Calculated properties

compound, symmetry, method, result
GaZr₃N₄, #221, r2SCAN+rVV10, D_calc 7.05 g/cm³; energy relative to the most stable decomposition products 234 meV per atom; E_coh 6.49 eV atom⁻¹; Fermi-level density of states 0.27 per eV per atom
AgZnGaTe₃, #122, DFT (r2SCAN), D_calc 5.78 g/cm³; energy relative to the most stable decomposition products 10 meV per atom; E_coh 2.74 eV atom⁻¹
Sr₁₄Fe₁₄O₃₉, #1, r2SCAN+U, D_calc 5.35 g/cm³; energy relative to the most stable decomposition products 20 meV per atom; Fermi-level density of states 0.07 per eV per atom
Sr₂₄Ca₇PdO₃₂, #160, DFT (r2SCAN), D_calc 4.76 g/cm³; energy relative to the most stable decomposition products 63 meV per atom; E_coh 5.29 eV atom⁻¹